At the ωB97M-V//ωB97X-D3(BJ) level, the gas-phase dissociation ZrF4(NHMe2)⁻ → ZrF3(NHMe2) + F⁻ (remark: not checked against measurements; the ion is at best metastable; a dipole-bound anion wouldn't show in this basis) shows a D(0 K) of 3.32 eV.
According to ωB97M-V//ωB97X-D3(BJ), Co(SiH<sub>3</sub>)⁺(g) → Co(g) + SiH<sub>3</sub>⁺(g) (remark: not checked against measurements) has a D(0 K) of 2.94 eV.
At the ωB97M-V//ωB97X-D3(BJ) level, the gas-phase dissociation GaMeI⁺ → GaMe + I⁺ (remark: not checked against measurements) shows a D(0 K) of 5.21 eV.
According to ωB97M-V//ωB97X-D3(BJ), the gas-phase dissociation GaMe(OH)2⁺ → GaMe(OH) + OH⁺ (remark: not checked against measurements) has a D(0 K) of 7.41 eV.
According to ωB97M-V//ωB97X-D3(BJ), the reaction SiH<sub>2</sub>(NH<sub>2</sub>)<sub>2</sub>⁺(g) → SiH(NH<sub>2</sub>)<sub>2</sub>⁺(g) + H(g) (remark: not checked against measurements) has a D(0 K) of 0.68 eV.
According to ωB97M-V//ωB97X-D3(BJ), the gas-phase dissociation InCl3(NMe3)⁺ (in loosely held pieces) → InCl3⁺ + NMe3 (remark: not checked against measurements) has a D(0 K) of 3.65 eV.
At the ωB97M-V//ωB97X-D3(BJ) level, the gas-phase dissociation PdCp(NH2)⁺ → PdCp⁺ + NH2 (remark: not checked against measurements) shows a D(0 K) of 1.91 eV.
At the ωB97M-V//ωB97X-D3(BJ) level, the gas-phase dissociation InFCl2⁻ → InFCl + Cl⁻ (remark: not checked against measurements) shows a D(0 K) of 2.50 eV.
At the ωB97M-V//ωB97X-D3(BJ) level, the gas-phase dissociation SiMe(OSiH3)⁻ → SiMe⁻ + SiH3O (remark: not checked against measurements) shows a D(0 K) of 4.99 eV.
At the ωB97M-V//ωB97X-D3(BJ) level, the gas-phase dissociation PCl2(SMe)⁺ → PCl(SMe)⁺ + Cl (remark: not checked against measurements) shows a D(0 K) of 1.82 eV.
According to ωB97M-V//ωB97X-D3(BJ), the gas-phase dissociation Sn(OEt)⁺ → Sn + OEt⁺ (rearranged) (remark: not checked against measurements; an atom's spin-orbit lowering may be too small) has a D(0 K) of 3.00 eV.
At the ωB97M-V//ωB97X-D3(BJ) level, the gas-phase dissociation Ga(NEtMe)3⁺ → Ga(NEtMe)2⁺ + NEtMe (remark: not checked against measurements) shows a D(0 K) of 1.81 eV.
According to ωB97M-V//ωB97X-D3(BJ), the WF<sub>2</sub>⁻ + F dissociation channel of isolated WF<sub>3</sub>⁻ (remark: not checked against measurements; a ground state's spin is unsure) has a D(0 K) of 5.41 eV.
According to ωB97M-V//ωB97X-D3(BJ), the gas-phase dissociation Ta(NEt)Cl3⁻ → Ta(NEt)Cl2⁻ + Cl (remark: not checked against measurements) has a D(0 K) of 4.64 eV.
According to ωB97M-V//ωB97X-D3(BJ), Cl⁻ formation from gas-phase WF<sub>3</sub>Cl<sub>3</sub>⁻ by neutral loss of WF<sub>3</sub>Cl<sub>2</sub> (remark: not checked against measurements) has a D(0 K) of 3.03 eV.
At the ωB97M-V//ωB97X-D3(BJ) level, the gas-phase dissociation Mg(NMe2)(OH)⁻ → Mg(OH) + NMe2⁻ (remark: not checked against measurements) shows a D(0 K) of 2.72 eV.